Calculated properties

formula & space group & system & theory & remark & result \\
\hline
GaAs & - & N_{As}–Sn_{Ga}, charge 0, spin 1/2, about C3v symmetry, nucleus: N with 3 Ga at 2.03 Å and 1 Sn at 2.37 Å, part of the defect and with the most spin & r2SCAN on HSE06 geometries & a mean over unlike nuclei or directions & ¹⁴N NQCC -0.41 MHz; net spin within the atom's Voronoi cell 0.201 electrons \\
SiO2(101) (α-cristobalite, 4.9 single silanols/nm²) & - & reaction O-H* + AlMe2Cl → O-AlMe2* + HCl (first ligand exchange), computational cell spanning 1.63 nm^2 & rev-vdW-DF2//r2SCAN+rVV10 & not checked against measurements & E(pre-reaction complex) − E(surface) − E(gas-phase reactant) -1.29 eV; reaction energy after byproduct desorption, relative to the separated reactants -0.69 eV; E(adsorbed products before desorption) − E(separated reactants) -1.13 eV; desorption energy of the gas-phase product 0.44 eV \\
HCOOH adsorbed on the MeCp-precovered Ru(0001) surface (1.9 MeCp/nm²) & - & periodic surface cell of 1.59 square nanometres & rev-vdW-DF2 & this method missed its lab check on clean surfaces; the clean surface's cell may differ in width & adsorption energy difference from the bare surface (positive if weaker) 0.03 eV \\
TaN & P-6m2 & Os migration by the vacancy mechanism, on Ta's site, paired with a vacancy of Ta & r2SCAN meta-GGA & not checked against measurements & solute–vacancy binding energy (positive = attractive) 1.75 eV \\
H-covered Ge(111) with one adatom bound to each topmost Ge & - & etch step (*Ge)Si(OH)3 + H2O(g) → *GeH + Si(OH)4(g) (H2O breaking the last Si-Ge back bond), lateral cell size: 1.25 nm² & r2SCAN+rVV10 & - & ZPE correction to the activation energy from the adsorbed state -0.01 eV; ZPE correction to the transition-state energy relative to the separated reactants 0.10 eV; ZPE correction to the reactant adsorption energy 0.11 eV; zero-point energy correction to the reaction energy from separated reactants to separated products 0.00 eV \\
amorphous InGaZnO4 of low density (5.24 g/cm³) & - & O atom (bonded to 1 In and 2 Ga; 3.63 Å from the defect) at interstitial H (charge -1; as a hydroxyl; nearest metals Zn at 2.6 Å, In at 2.7 Å, Ga at 3.4 Å, Ga at 3.5 Å and Zn at 3.6 Å) & r2SCAN meta-GGA & such values missed their lab check; a learned potential made the glass; metals trap two of the electrons, and in HSE06 such forms are almost never as stable as charge +1; includes a lasting rearrangement of the glass & nuclear quadrupole coupling constant C_Q of ¹⁷O 4.65 MHz; quadrupolar asymmetry parameter ηQ 0.20 \\
GaN & - & B_{Ga}–F_{i}, charge 0, spin 1/2, about Cs symmetry, nucleus: Ga with 4 N at 1.94 to 1.96 Å, 2.97 Å from the atom with the most spin, mean of 2 alike & DD-PBE0 on HSE06 geometries & - & ⁶⁹Ga quadrupole coupling constant 6.51 MHz; net spin within the atom's Voronoi cell 0.001 electrons \\
Si & - & Bi_{Si}–N_{i}, charge +1, spin 1/2, about Cs symmetry, nucleus: Si with 4 Si at 2.36 Å, 9.56 Å from the atom with the most spin & PBEsol on HSE06 geometries & sensitive to the k-mesh & net spin within the atom's Voronoi cell 0.019 electrons \\
Ga7AlAs8 & F-43m, #216 & Mo_{i} center, chemically ordered alloy, growth conditions giving the lowest formation energy, Δμ(Mo) = -0.13 eV with respect to elemental Mo & r2SCAN with HSE06 band edges & a lower state may be missing; an unsure finite-size correction; not checked against measurements & formation energy at the VBM for charge state +3 2.68 eV \\
bare hexagonal La2O3(0001) & - & F atom (bonded to Mo, and to La of the surface) of intact adsorbed MoF6, coverage 0.83 per nm² & r2SCAN on r2SCAN+rVV10 geometries & partly dissociated, with a bond stretched by over 18%; at best metastable, as a reacted form is lower; a bond of the surface opens & initial-state Bader charge of F (no core hole) -0.62 e \\
AuAl2 & Fm-3m, #225 & Cr_{Al} center & PBEsol on r2SCAN geometries & not checked against measurements & heat of solution of chromium (references: bulk Cr and bulk Al) 1.89 eV \\
tetragonal P4mm BaTiO3 (001) grown on a SrO-terminated SrRuO3(001) bottom electrode and capped with a Pd(001) top electrode, in short circuit & - & 17 cation planes thick, ending in TiO2, cubic perovskite SrRuO3 and fcc Pd strained to fit the film, abrupt single-domain model, polarized away from the top interface, reached by spontaneous reversal from the opposite polarity, planes counted from the interface that the polarization points away from & r2SCAN+rVV10 & not checked against measurements & layer-projected DOS at the Fermi energy, cation layer 7 2.6e-05 per eV per cation; layer-projected DOS at the Fermi energy, cation layer 8 3.2e-07 per eV per cation; layer-projected DOS at the Fermi energy, cation layer 9 4.3e-06 per eV per cation; layer-projected DOS at the Fermi energy, cation layer 10 1.5e-07 per eV per cation; layer-projected DOS at the Fermi energy, cation layer 11 2.5e-05 per eV per cation; layer-projected DOS at the Fermi energy, cation layer 12 1.7e-06 per eV per cation \\
substrate-free HfO2 film 6 cation layers thick, cut parallel to the (111) plane of the monoclinic P21/c crystal & - & bare, doped with 2 N for O and 1 O vacancy per 49 Å² cell, dopants in the middle layers & r2SCAN+rVV10 & not checked against measurements & average bond-vector change from doping in the 1-from-surface cation layer, both-face mean 0.03 Å; average bond-vector change from doping in the 2-from-surface cation layer, both-face mean 0.07 Å; average bond-vector change from doping in the 3-from-surface cation layer, both-face mean 0.27 Å \\
loss of one H atom from adsorbed AlH(CH2CHCH2) to the surface, forming Al(CH2CHCH2)* and H*, on Al-terminated Ni2Al3(10-11) & - & - & r2SCAN+rVV10//rev-vdW-DF2 & the same calculation in rev-vdW-DF2 missed its lab check & activation barrier relative to the adsorbed reactant 0.40 eV \\
baddeleyite (ZrO2) & - & Hf_{Zr}–O_{i}, charge +1, spin 1/2, about C1 symmetry, nucleus: Zr with 8 O at 2.10 to 2.30 Å, 2.19 Å from the atom with the most spin & HSE06 hybrid DFT & this charge is never the stable one; the isotropic part is numerically unsure by about 3 MHz; the isotropic part lacks core polarization & smallest-magnitude principal value of the ⁹¹Zr hyperfine tensor 9.08 MHz; ⁹¹Zr hyperfine interaction tensor eigenvalue of second-largest magnitude 9.73 MHz; ⁹¹Zr principal hyperfine coupling constant of largest magnitude 10.2 MHz \\
lone Pb ad-atom on Hf(0001) & - & - & DFT (PBEsol) & the same calculation in r2SCAN+rVV10 missed its lab check on barriers & lowest hopping diffusion barrier 0.134 eV \\
reaction Ti(CH3CH(CH3)O)* + H* → Ti* + CH3CH(CH3)OH* on Si/Ti-terminated Ti5Si3(0001) & - & - & rev-vdW-DF2 & this method puts whole depositions too far uphill; the program warned about an electronic state & surface reaction energy ΔE, each adsorbate in its own cell 2.49 eV \\
reaction 4 Zn(C2H5)2(g) + WOF4(g) → W(s) + 4 Zn(C2H5)F(g) + 7/2 C2H4(g) + CO(g) + 3 H2(g) & - & - & optB88-vdW//rev-vdW-DF2 & this method missed its lab check, putting depositions too far uphill & reaction energy from total electronic energies 5.17 eV; Gibbs free energy of reaction at 200 °C and 1 bar partial pressure of each gas 0.15 eV; Gibbs free energy of reaction at 300 °C and 1 bar partial pressure of each gas -0.73 eV; Gibbs free energy of reaction at 400 °C and 1 bar partial pressure of each gas -1.60 eV \\
β-Si3N4 (0001) with surface densities of 6.0 nm⁻² for NH2 and 6.0 nm⁻² for NH & - & C atom (in a molecule with no bond to the surface; bonded to 3 H and C; one of 4 alike) of intact adsorbed Hf(NEtMe)4, coverage = 0.67/nm2 & r2SCAN ΔSCF on r2SCAN+rVV10 geometries & its lab check passed, but had no case like this & EB(C 1s) (adsorbate-free surface E_vac = 0, calibrated to one experimental line) 289.62 eV \\
2O_Te (adjacent sites, opposite Te planes) in freestanding 1L 2H-MoTe2 & - & - & r2SCAN+rVV10 & a lower bound, as the guest's own compounds aren't counted; not checked against measurements & neutral dopant formation energy in Mo-rich conditions with O2(g) as the O reference -4.76 eV; neutral dopant formation energy in Te-rich conditions with O2(g) as the O reference -4.09 eV \\
reaction Ir(cod)(Cp)* + O* → Ir(Cp)* + cyclo[CH(O)CH2CH2CHCHCH2CH2CH]* on Ir(100) & - & cod: 1,5-cyclooctadiene & optB88-vdW//rev-vdW-DF2 & this method puts whole depositions too far uphill & surface reaction energy ΔE, each adsorbate in its own cell -2.72 eV \\
3C-SiC (F-43m) at a substitutional Tl doping level of 7.6×10²⁰/cm³ (1.56% of C sites) & - & neutral dopants in a periodic supercell, undoped r2SCAN lattice parameters, without SOC & r2SCAN meta-GGA & not checked against measurements; its carriers are neither clearly free nor bound & computed centroid of the lowest minority-spin in-gap impurity band above the VBM 1.47 eV; computed lowest minority-spin in-gap impurity band, lower edge relative to the valence band maximum 1.33 eV; computed top of the lowest minority-spin impurity band in the gap above the valence band edge 1.71 eV; occupancy of the lowest minority-spin impurity band in the band gap 100 %; share on Tl of the lowest minority-spin impurity band in the gap 29 %; fraction of the lowest minority-spin in-gap impurity band localized on the neighbors of Tl 25 % \\
CHC on Al/Cu-terminated θ-CuAl2(101) & - & - & r2SCAN+rVV10//rev-vdW-DF2 & the same calculation in rev-vdW-DF2 missed its lab check & formation energy relative to CH4(g) and H2(g) 3.63 eV \\
ZrC & Fm-3m, #225 & Os_{C} center & r2SCAN meta-GGA & not checked against measurements & defect formation energy of dissolved Os, carbon chemical potential from diamond, Os from its bulk 7.31 eV \\